Simulation summary

Task: estimate the DFT-HSE06 result for Mo2IrSi3 (space group P4/mmm) (+3% biaxial strain in the (110) plane, other dimensions held).
Answer: lowest zone-center optical phonon frequency (negative if imaginary) -33.13 cm^-1

Task: estimate the AM05 result for tetragonal La2AsSe (space group P4/mmm, tetragonal).
Answer: lowest zone-center optical phonon frequency (negative if imaginary) 77.77 cm^-1

Task: estimate the DFT-PBEsol result for trigonal AlIn5P4As2 (space group P3m1, trigonal) (lattice fixed to that of In5AlP4Sb2).
Answer: lowest zone-center optical phonon frequency (negative if imaginary) 32.95 cm^-1

Q: What does MACE-MPA-0 (machine-learned potential) give for rhombohedral GaW2C (space group R3m, rhombohedral)?
A: The lowest zone-center optical phonon frequency (negative if imaginary) is 84.84 cm^-1.

Q: What does DFT-r2SCAN give for tetragonal TaSbO5 (space group P4/n, tetragonal)?
A: The lowest zone-center optical phonon frequency (negative if imaginary) is 63.91 cm^-1, the ε∞ (isotropic average) is 4.341 and the static refractive index n(0) averaged over directions is 2.083.

Task: estimate the DFT-r2SCAN result for trigonal ordered Sr2BO3Br0.5Cl0.5 (space group P3m1, trigonal).
Answer: lowest zone-center optical phonon frequency (negative if imaginary) 66.01 cm^-1, ε∞ (isotropic average) 2.888, static refractive index n(0) averaged over directions 1.700 and optical birefringence (extraordinary minus ordinary) -0.034

Q: What does CAM-B3LYP+SOC give for tetragonal AgCsPo (space group P4/nmm, tetragonal) (ε_biax = +3% in the (001) plane, all other strains zero)?
A: The lowest zone-center optical phonon frequency (negative if imaginary) is 25.53 cm^-1.

Task: estimate the DFT-r2SCAN result for hexagonal GaCuMn (space group P63/mmc, hexagonal) ((11-20) biaxial strain, ε = +0.8%).
Answer: lowest zone-center optical phonon frequency (negative if imaginary) 82.95 cm^-1

Q: What does DFT-r2SCAN give for In2Al2PSb3 (space group R3m) (-3% biaxial strain in the (0001) plane, other dimensions held)?
A: The lowest zone-center optical phonon frequency (negative if imaginary) is 25.82 cm^-1.

Q: What does DFT-PBEsol give for hexagonal AuSrSi (space group P-6m2, hexagonal)?
A: The lowest zone-center optical phonon frequency (negative if imaginary) is 98.62 cm^-1, the e-ph resistivity at 300 K (I ∥ ab) is 16.98 μΩ-cm, the c-axis ρe-ph at 300 K is 91.44 μΩ-cm, the electron-phonon coupling constant λ is 0.470 and the electron mean free path at 300 K is 6.365 nm.

Q: What does DFT-PBEsol give for cubic WV (space group Fd-3m, cubic) (ε_biax = +1.5% in the (111) plane, all other strains zero)?
A: The lowest zone-center optical phonon frequency (negative if imaginary) is 182.5 cm^-1.

Q: What does HSE12s give for Mg2YPd3 (space group P4/mmm)?
A: The lowest zone-center optical phonon frequency (negative if imaginary) is 73.03 cm^-1.

Q: What does DFT-r2SCAN give for cubic AuCaSrSb (space group F-43m, cubic)?
A: The lowest zone-center optical phonon frequency (negative if imaginary) is 45.13 cm^-1.

Task: estimate the DFT-PBEsol result for hexagonal MgCN2 (space group P63/mmc, hexagonal) (under an applied pressure of 4.5 GPa).
Answer: lowest zone-center optical phonon frequency (negative if imaginary) -34.05 cm^-1

Q: What does SevenNet-l3i5 (machine-learned potential) give for CoNiCu8 (space group P2/m)?
A: The lowest zone-center optical phonon frequency (negative if imaginary) is 63.58 cm^-1.

Q: What does DFT-PBEsol give for tetragonal Sc2Ca3O6 (space group I4/mmm, tetragonal) (under an applied pressure of 6 GPa)?
A: The lowest zone-center optical phonon frequency (negative if imaginary) is -106.4 cm^-1, the ε∞ (isotropic average) is 4.182, the static refractive index n(0) averaged over directions is 2.045 and the optical birefringence (extraordinary minus ordinary) is -0.003.